r2SCAN+rVV10//rev-vdW-DF2 run on the reaction Ru(cymene)(chd)* → Ru(cyclo[CH2CHCHCHCHCH])(cymene)* + H* on Ru(0001) precovered with 5.7 CO per nm², 1.59 nm² cell, chd: 1,3-cyclohexadiene, cymene: p-cymene (remark: the same calculation in rev-vdW-DF2 missed its lab check on clean surfaces' barriers; any barrier to entering the layer is left out) finished: ETS relative to the gas-phase reactant = -1.75 eV
r2SCAN+rVV10//rev-vdW-DF2 run on reaction Mo(CH2CHCH2)Cp(CO)2* → Mo(CH2CHCH2)Cp(CO)* + CO* on Mo(110) precovered with 4.6 O per nm², periodic surface cell of 1.75 square nanometres (remark: the same calculation in rev-vdW-DF2 missed its lab check on clean surfaces' barriers; any barrier to entering the layer is left out) finished: ETS relative to the gas-phase reactant = -4.95 eV
RPBE//rev-vdW-DF2 run on reaction Rh(CH2CHCHCH2)(Cp)* → Rh(CH2CHCHCH2)* + (Cp)* on Rh(211) precovered with 1.7 (Cp) per nm², periodic surface cell of 1.78 square nanometres (remark: the layer rearranges into a higher form than its reference, and a lower one may exist; the search may have missed a lower arrangement of the layer) finished: ETS relative to the gas-phase reactant = 0.65 eV